Computed values

α-cristobalite SiO$_{2}$(101) surface with 4.9 single silanol groups/nm², reaction O-AlMe(OiPr)* + H2O2 → O-Al(OMe)(OiPr)* + H2O (oxidant's insertion; following O-H* + AlMe2(OiPr) → O-AlMe(OiPr)* + CH4; the grafted Al is bonded to one O and one OH of the surface), 1.63 nm² supercell by transition-state theory on r2SCAN+rVV10 (remark: not checked against measurements) → base-10 logarithm of the forward reaction rate (s⁻¹ per vacant site) for the gaseous reactant at 1 Torr and 100 °C -1.3, base-10 logarithm of the forward reaction rate (s⁻¹ per vacant site) for the gaseous reactant at 1 Torr and 200 °C -0.4, base-10 logarithm of the forward reaction rate (s⁻¹ per vacant site) for the gaseous reactant at 1 Torr and 300 °C 0.2, base-10 logarithm of the forward reaction rate (s⁻¹ per vacant site) for the gaseous reactant at 1 Torr and 400 °C 0.7, base-10 logarithm of the forward reaction rate constant (s⁻¹) from the adsorbed complex at 100 °C -0.6, base-10 logarithm of the forward reaction rate constant (s⁻¹) from the adsorbed complex at 200 °C 2.6